Computed values

Formula & Space group & System & Functional & Remark & Isotropic hyperfine constant a(²⁹Si) [MHz] & A$_{dip}$(²⁹Si) (A∥ = A$_{iso}$ + 2A_dip) [MHz] \\
\hline
α-quartz SiO2 & P3221 & Fe on Si's site, charge 0, spin 2, about C2 symmetry, nucleus: Si with 4 O at 1.61 to 1.62 Å, 3.13 Å from the atom with the most spin, mean of 2 alike & r2SCAN on HSE06 geometries & the isotropic part lacks core polarization & -6.97 & -0.92 \\
diamond cubic Si & Fd-3m & B on Si's site next to N on Si's site, charge -1, spin 1/2, about C3v symmetry, nucleus: Si with 4 Si at 2.36 to 2.38 Å, 3.78 Å from the atom with the most spin, mean of 6 alike & hybrid DFT (HSE06) & sensitive to the k-mesh; the isotropic part lacks core polarization & -11.7 & -1.06 \\
β-silicon nitride & P6$_{3}$/m & C$_{Si}$-C$_{Si}$ complex, charge -1, spin 1/2, about C1 symmetry, nucleus: Si with 4 N at 1.73 to 1.78 Å, 2.99 Å from the atom with the most spin & hybrid DFT (HSE06) & this charge is never the stable one; the isotropic part lacks core polarization & -41.1 & -2.69 \\
4H-SiC & P63mc & Cu on Si's site, 4H polytype, charge -2, spin 1/2, on the hexagonal site of Si, about Cs symmetry, nucleus: Si with 4 C at 1.85 to 1.91 Å, 3.05 Å from the atom with the most spin, mean of 2 alike & r2SCAN on HSE06 geometries & rough, as it's sensitive to the k-mesh; the isotropic part lacks core polarization & 11.6 & -1.19 \\
disilicon dinitride oxide & Cmc2$_{1}$ & V$_{N}$, charge -2, spin 1/2, about C1 symmetry, nucleus: Si with 1 O at 1.68 Å, 2 N at 1.78 to 1.82 Å and 1 Si at 2.36 Å, 2.36 Å from the atom with the most spin & hybrid DFT (HSE06) & the isotropic part lacks core polarization & -31.0 & -9.22 \\